DFT results

Compound, Symmetry, Method, Result
Pb2V2O7, P21/c, r2SCAN meta-GGA, single-crystal elastic constant C46 5.0 GPa
Y2HfNbN4, P2/m, r2SCAN meta-GGA, single-crystal elastic constant C11 420 GPa; single-crystal elastic constant C12 120 GPa; single-crystal elastic constant C13 135 GPa; single-crystal elastic constant C22 429 GPa; single-crystal elastic constant C23 139 GPa; single-crystal elastic constant C33 437 GPa